DFT results

NdTlMo2O8 (P4/nnc) / PBEsol+SOC (remark: doubtful) / largest atomic spin magnetic moment 2.755 μB / largest single-atom μ_orb (magnitude) 2.803 μB
Ti2RuCoSi2 (Pmn21), (100) surface, 5.7 Å film / HSEsol / work function Φ 4.65 eV
BaHfSe₃ (110) (#63), film thickness 10.0 Å / WC / EA 3.76 eV
Sr₂ZrTiO₆ (#87), neutral antisite titanium on the strontium sublattice (Ti_Sr), 30-atom supercell / DFT-r2SCAN / total magnetization of the cell 2.002 μB / largest atomic spin magnetic moment 0.921 μB
In₄Al₃Sb₇ (#8), neutral indium vacancy (V_In) (site 1 of 4), 42-atom supercell / DFT-PBEsol (remark: doubtful: the moment doesn't fit the electron count, so bands are partly filled on this k-mesh) / total magnetization of the cell 0.533 μB / largest atomic spin magnetic moment 0.048 μB
NaGaO2 (Pna21), (010) surface, 3.6 Å film / DFT-PBEsol / specific surface energy 1.11 J/m2
ordered InTe₀.₅Se₀.₅ (#8), 2D slab, number of layers: 1 / r2SCAN+D3(BJ) / hole effective mass (harmonic mean over directions) 0.846 mₑ
AgCu₄Al₃ (#156), substitutional gold impurity at the copper site (Au_Cu) (next to 6 Al and 6 Cu), 25% Au substitution / optB88-vdW / near-Fermi-level density of states (DOS, window half-width ≈ 0.4 eV) 0.296 states/eV per atom
TeSe₂ (#164) / rev-vdW-DF2 / unit-cell parameter a 3.979 Å / cell parameter along the c axis 5.906 Å / density 5.853 g/cm3 / nearest-neighbor distance averaged over all atoms 2.853 Å / mean Te–neighbor distance (6 nearest neighbors) 2.853 Å
LaScAu₄In₂ (#166), substitutional palladium impurity at the gold site (Pd_Au) (14-fold site), substituted fraction x = 1/16 / DFT-HSE06 / near-Fermi-level density of states (DOS, window half-width ≈ 0.4 eV) 0.390 states/eV per atom
MgCdSSe (110) (#31), film thickness 10.8 Å / DFT-r2SCAN / EA 3.78 eV
Hf₅ZrC₃N₃ (#156), neutral nitrogen vacancy (V_N) (site 1 of 3), 36-atom supercell / DFT-r2SCAN / avg. 1NN radial relaxation around the defect (+ outward, − inward) 0.074 Å / displacement d_max of the most displaced host atom 0.086 Å